DFT results

According to r²SCAN, CaMg9Au2 (I41/amd) has a nearest-neighbour Mg–Au distance of 2.84 angstrom, a d_NN(Mg–Mg) of 2.92 angstrom and a nearest-neighbour Ca–Mg distance of 3.65 angstrom. According to r²SCAN, Ni2PdSe4 (Fd-3m) has an imaginary part of the dielectric constant due to interband transitions at 0.5 eV of 68, an imaginary part of the dielectric constant due to interband transitions at 0.75 eV of 54, an imaginary part of the dielectric constant due to interband transitions at 1 eV of 33, an imaginary part of the dielectric constant due to interband transitions at 1.25 eV of 24, an imaginary part of the dielectric constant due to interband transitions at 1.5 eV of 22 and an imaginary part of the dielectric constant due to interband transitions at 2 eV of 17.